Computed values

At the r²SCAN+rVV10 level, Li2CaSiO4 (I-42m) shows a heat of formation of -2.95 eV atom⁻¹.

At the r²SCAN+U level, CaV2O4 (Fddd, No. 70) shows a heat of formation of -2.73 eV atom⁻¹.

According to DFT (r2SCAN), LaPdSb (P6_3mc, No. 186) has a heat of formation of -1.27 eV atom⁻¹.

At the DFT (r2SCAN) level, FeNi8Ga3 (P4/mmm, No. 123) shows a heat of formation of -0.27 eV atom⁻¹.

At the r²SCAN+rVV10 level, Mg3Zn12GeF32 (C2, No. 5) shows a heat of formation of -2.81 eV atom⁻¹.

According to hybrid DFT (HSE06), Tl2TiO5 (C2/m) has a heat of formation of -1.56 eV atom⁻¹.

According to DFT (r2SCAN), Mg3Pt6Ga2Sb (I4/mmm) has a heat of formation of -0.74 eV atom⁻¹.

According to r²SCAN+rVV10, Ca16Bi12Sc15NbS20 (R3m, No. 160) has a heat of formation of -1.75 eV atom⁻¹.

At the r²SCAN+rVV10 level, Mg2ThTe4 (Pnma, No. 62) shows a heat of formation of -1.16 eV atom⁻¹.

At the DFT (r2SCAN) level, Ni4CuGa3 (Im-3m, No. 229) shows a heat of formation of -0.30 eV atom⁻¹.

According to DFT (r2SCAN), LiMg2Al2PTe4 (C2, No. 5) has a heat of formation of -0.86 eV atom⁻¹.

At the DFT (r2SCAN) level, CaY3Si4 (Pmmn, No. 59) shows a heat of formation of -0.82 eV atom⁻¹.

At the DFT (r2SCAN) level, CaAg6O8 (Pm-3, No. 200) shows a heat of formation of -0.57 eV atom⁻¹.

At the DFT (r2SCAN) level, Sm2OS2 (P2_1/c, No. 14) shows a heat of formation of -2.92 eV atom⁻¹.

At the DFT (r2SCAN) level, Gd2YMg2Si3O11N (I-4, No. 82) shows a heat of formation of -3.21 eV atom⁻¹.

According to r²SCAN+rVV10, K2AgSbTe3 (P213) has a heat of formation of -0.62 eV atom⁻¹.